PBEsol gives NaKS (P4/nmm, #129) a volume of 27.5 Å³ per atom.
rMS-RPBEl predicts that AlIr (Pm, #6) has a volume of 14.3 Å³ per atom.
AM05 gives Rh3Sc (P63/mmc, #194) a computed band gap of 0.00 eV.
MACE-MPA-0 (machine-learned potential) predicts that Ti2PdNi3Al2 (P-4m2) has an elastic constant C44 of 83.95 GPa, a Poisson's ratio (Hill average) of 0.372, a longitudinal speed of sound in a polycrystal of 5.551 km/s, a transverse speed of sound in a polycrystal of 2.507 km/s and an elastic Debye temperature of 354.6 K.
HSE06 predicts that Cd2MgSeSTe (Cm, #8) ((001) biaxial strain, ε = +2%) has a computed smallest direct gap of 1.946 eV, an energy relative to the unstrained cell of 4.165 meV/atom and a mean in-plane stress, positive in tension of 1.150 GPa.
HSE06 gives tellurium trioxide (TeO3) (R-3c, #167) ((11-20) biaxial strain, ε = -1.5%) a computed smallest direct gap of 3.145 eV.
rev-vdW-DF2 predicts that AlRh3 (I4/mmm, #139) (fixed Ag3Al cell) has a density of states within about 0.2 eV of the Fermi level of 1.257 states/eV per atom and a mean Fermi velocity of 1.800 10⁵ m/s.
PBEsol predicts that LuLa3S4F4 (Imm2, #44) has a static permittivity of 23.2.